At the r²SCAN+rVV10//rev-vdW-DF2 level, the splitting of CH₃OH* into CH₃* and OH* on the Ni₂Al₃(101̄1) surface with aluminum as the outermost layer (remark: the same calculation in rev-vdW-DF2 missed its lab check) shows an activation barrier from the adsorbed reactant of 0.94 eV and an energy of the transition state relative to the gas-phase reactant of -0.09 eV.
At the RPBE//rev-vdW-DF2 level, the reaction Si2Cl6* → SiCl2SiCl3* + Cl* on Mo/Si-terminated tetragonal MoSi2(110) (remark: the barrier may be too low, as DFT didn't follow the whole path; it probably has a faster way to split) shows an activation barrier from the adsorbed reactant of 0.06 eV and an energy of the transition state relative to the gas-phase reactant of -0.01 eV.
According to r²SCAN+rVV10//rev-vdW-DF2, the reaction Sc(Me-amd)3* → Sc(CH3NC(CH3)NCH2)(Me-amd)2* + H* on Al/Sc-terminated Al3Sc(111) precovered with 2.0 Me-amd per nm² (2.03 nm² cell, Me-amd: N,N'-dimethylacetamidinate) (remark: the same calculation in rev-vdW-DF2 missed its lab check on clean surfaces' barriers; the layer rearranges into a higher form than its reference, and a lower one may exist) has an activation barrier from the adsorbed reactant of 1.19 eV.
According to r²SCAN+rVV10//rev-vdW-DF2, splitting of Mo(CH₂CHCH₂)₄* into Mo(CH₂CHCH₂)₃* and CH₂CHCH₂* on the (110) face of molybdenum with preadsorbed hydrogen at 11.4 × 10¹⁴ cm⁻² (surface cell area 1.75 nm²) (remark: the same calculation in rev-vdW-DF2 missed its lab check on clean surfaces' barriers) has an activation barrier from the adsorbed reactant of 1.09 eV and an energy of the transition state less that on the clean surface, both relative to the gas of 1.34 eV.